{"compound": "La4BiSb3", "space_group": "Pm-3m, #221", "system": "under uniaxial strain of -2.25% in the [001] direction", "method": "SevenNet-0 (machine-learned potential)", "volume [Å³ per atom]": 35.0}
{"compound": "In2Ga3Al3N8", "space_group": "Pm, #6", "system": "ordered, space group Pm, 60% unlike pairs", "method": "PET-OMat-S (machine-learned potential)", "volume [Å³ per atom]": 12.3}
{"compound": "Ga6As3PSb2", "space_group": "P1, #1", "system": "(001) plane strained biaxially by +1.5%", "method": "PET-OMat-S (machine-learned potential)", "volume [Å³ per atom]": 25.8}
{"compound": "Cu2Co2AsSb", "space_group": "P4mm, #99", "system": "under uniaxial strain of +1.5% in the [110] direction", "method": "SevenNet-l3i5 (machine-learned potential)", "volume [Å³ per atom]": 14.5}
{"compound": "Zn3O4", "space_group": "Fd-3m, #227", "method": "PBE+U", "volume [Å³ per atom]": 11.1}
{"compound": "lithium hexafluorophosphate", "space_group": "R-3, #148", "method": "PET-OMAD-S (machine-learned potential)", "volume [Å³ per atom]": 11.3}
{"compound": "Pb5C3Ge2", "space_group": "P3m1, #156", "method": "SevenNet-l3i5 (machine-learned potential)", "volume [Å³ per atom]": 24.0}
{"compound": "NaScZr2O6", "space_group": "I-42m, #121", "method": "GGA-PBE", "volume [Å³ per atom]": 12.8}
{"compound": "PbRe2O6", "space_group": "R-3m, #166", "method": "GGA-PBE", "volume [Å³ per atom]": 13.6}
{"compound": "AgNiCu2Al4", "space_group": "Pmmm, #47", "system": "(001) plane strained biaxially by +3%", "method": "PET-OMat-S (machine-learned potential)", "volume [Å³ per atom]": 13.8}
{"compound": "In2AlAs3", "space_group": "P3m1", "system": "-3.6% uniaxial strain along [11-20]", "method": "GGA-PBE", "volume [Å³ per atom]": 27.2}
{"compound": "Sn3Ge5", "space_group": "Pm", "system": "-0.5% biaxial strain in the (001) plane", "method": "r2SCAN meta-GGA", "volume [Å³ per atom]": 27.3}